Simulation summary

r2SCAN+rVV10 with HSE06 band edges predicts that orthorhombic PdSe2(001) covered by tetragonal BaZrN2(001) has a conduction band offset (film relative to the substrate) of 1.51 eV. r2SCAN+rVV10 gives cubic Li(111) on top of orthorhombic MgB4(100) an interface dipole potential step ΔV of -0.48 eV. r2SCANh gives nitinol austenite a formation enthalpy of -0.38 eV/atom. Experiment gives it a formation enthalpy of -68 kJ/mol (B2). HSE06 gives tetragonal Ba5Si2Sb (I4/mcm, No. 140) a theoretical band-gap energy of 0.00 eV. r²SCAN predicts that orthorhombic Sr2InGaS5 (Cmc21, No. 36) has a square root of the per-axis mean-square displacement (MSD) of Sr at 298 K of 0.110 Å, a square root of the per-axis mean-square displacement (MSD) of In at 298 K of 0.107 Å, a square root of the per-axis mean-square displacement (MSD) of Ga at 298 K of 0.099 Å and a square root of the per-axis mean-square displacement (MSD) of S at 298 K of 0.106 Å. DD-RSH-CAM predicts that W on Sb's site in BiSb3O9 (P21/m) (site 2a at 0 0 0) has a donor ionization energy (0/+) of 0.80 eV, an acceptor ionization energy (-/0) of 4.54 eV and a (-/0) CTL below the CBM of 0.22 eV. GW (G₀W₀@r2SCAN) gives NaBa4CuO4(CO3)2 (I-42m) a theoretical band-gap energy of 3.12 eV. r2SCAN+SOC gives orthorhombic PbFeO(BO3) (Pnma, No. 62) a Fe orbital magnetic moment (spin quantization axis along c) of 0.016 μB and a local orbital moment on Fe for spin quantisation along the a axis of 0.015 μB. r²SCAN gives tetragonal Zr4PtAu (P4/mcc, No. 124) a zz component of the Pt electric-field-gradient tensor in its principal axis system of -8.68 ×10²¹ V/m² and a Pt-site field-gradient asymmetry parameter of 0.00. r2SCAN with HSE06 band edges gives Ba on the Ag site in orthorhombic Ba4AgAuO6 (Cmcm, No. 63) (optimal growth conditions for forming the defect) a defect formation energy ΔHD,q (q = +1, EF = EV) of 0.22 eV and a defect formation energy ΔHD,q (q = -1, EF = EV) of 4.44 eV. r²SCAN gives the 189Os Mössbauer spectrum of tetragonal La2OsAgC (P4/mmm, No. 123) an osmium nuclear quadrupole coupling e²Qq of -65.09 mm/s, a zz component of the Os electric-field-gradient tensor in its principal axis system of -91.4 ×10²¹ V/m² and an Os-site field-gradient asymmetry parameter of 0.00. r2SCAN with HSE06 band edges gives substitutional N on the O site in monoclinic BaHf2O5 (C2/m, No. 12) (4i site, fractional coordinates 0.24, 0, 0.9, growth regime where this defect forms most readily) (remark: further charges may be stable) a midgap formation energy of 0.48 eV. HSE06 gives substitutional O on the P site in monoclinic germanium phosphide (4i Wyckoff site with reduced coordinates (0.34, 0, 0.32)) (remark: further charges may be stable) a (-/+) CTL above the VBM of 0.36 eV and a (-/+) CTL below the CBM of 0.75 eV. r2SCAN+rVV10 gives triclinic C11H7AuIN (P-1, No. 2) a N-site field-gradient asymmetry parameter of 0.84, a zz component of the Au electric-field-gradient tensor in its principal axis system of -62.8 ×10²¹ V/m² and an Au-site field-gradient asymmetry parameter of 0.05. r2SCAN+U gives orthorhombic Li2CoFeO4 (Imma, No. 74) a net spin moment of 0.00 μB per atom. r2SCAN+rVV10 gives orthorhombic KAu2SbS4 (I222, No. 23) a magnitude of CQ(Au) of 626 MHz and a frequency of the uppermost Au NQR line of 314 MHz. r2SCAN+rVV10 with HSE06 band edges gives a PbI2/PtSe2 heterobilayer a conduction band offset (top layer relative to the bottom layer) of -0.256 eV. r²SCAN predicts that orthorhombic Cs2LiNd(BO3)2 (Pbcm, No. 57) (T/K = 300) has a heat-capacity-weighted mean anharmonic linewidth relative to frequency (%) of 3.5. HSE06+SOC gives valence-band holes in Bi2Te3-type indium(III) telluride (R-3m, No. 166) a thermoelectric power at 300 K and a carrier density of 1e+18 cm⁻³ of 8 μV/K, a thermoelectric power at 300 K and a carrier density of 1e+19 cm⁻³ of 8 μV/K and a thermoelectric power at 300 K and a carrier density of 1e+20 cm⁻³ of 8 μV/K. r2SCAN with HSE06 band edges gives substitutional Al on the Zr site in rhombohedral barium zirconate (BaZrO3) (R-3c, No. 167) (optimal growth conditions for forming the defect) a midgap formation energy of 0.42 eV. r2SCAN with hybrid band edges gives the amorphous Ti0.8Er0.2O1.63N0.18–single-layer MoS2 interface (remark: a learned potential made the glass; this method failed its lab check; 4f levels left out) an electron injection barrier of 0.902 eV. r2SCAN+SOC gives orthorhombic LaCo5 (Imma, No. 74) a local orbital moment on La for spin quantisation along the a axis of -0.028 μB and an orbital moment μL of La for b-axis magnetisation of -0.022 μB. r²SCAN gives orthorhombic Ce2(CN2)NCl (Cmmm, No. 65) (T/K = 600) a lattice heat conductivity of 1.9 W/(m K), a lattice contribution to thermal conductivity in the isotopically pure limit of 1.9 W/(m K), a κph with boundary scattering for 100 nm grains of 1.6 W/(m K), a lattice heat diffusivity of 0.88 mm²/s and a heat-capacity-weighted mean anharmonic linewidth relative to frequency (%) of 7.6. r²SCAN gives orthorhombic cesium triborate (CsB3O5) (P212121, No. 19) (T/K = 300) a lattice thermal conductivity along [010] of 2.0 W/(m K). r2SCAN+SOC gives monoclinic NiRh3Pt4 (C2/m, No. 12) an anisotropy field Ba of 17 T. r²SCAN predicts that tetragonal MgIr3Al2 (P4/mmm, No. 123) has an a* value of -1. r2SCAN with HSE06 band edges predicts that interstitial O in brookite TiO2 (Pbca) (in the growth that favours it most) (remark: further charges may be stable) has a defect formation energy ΔHD,q (q = +4, EF = EV) of -0.85 eV, a defect formation energy ΔHD,q (q = +3, EF = EV) of -0.40 eV and a defect formation energy ΔHD,q (q = +2, EF = EV) of 0.55 eV. r²SCAN gives Sr2Al (C2/m) a ρλ along the worst axis of 85.3 ×10⁻¹⁶ Ω m². r²SCAN gives orthorhombic ZrVAl (Imma, No. 74) a mean spins by Hirshfeld partitioning (V) of 1.89 μB. HSE06+SOC predicts that holes in InAsO3 (R3m) has a thermoelectric power at 900 K and a carrier density of 1e+18 cm⁻³ of 871 μV/K, a thermoelectric power at 900 K and a carrier density of 1e+19 cm⁻³ of 673 μV/K, a thermoelectric power at 900 K and a carrier density of 1e+20 cm⁻³ of 474 μV/K and a thermoelectric power at 900 K and a carrier density of 1e+21 cm⁻³ of 276 μV/K. r2SCAN+rVV10 with HSE06 band edges gives Pnma GdGaO3(001) on Fm-3m PoO2(110) (remark: 4f levels left out; this method missed its lab check) a conduction band offset (film relative to the substrate) of 3.55 eV. r²SCAN predicts that non-crystalline Sb0.21Te0.14Se0.65 has a dielectric constant κ (static) of 17.800.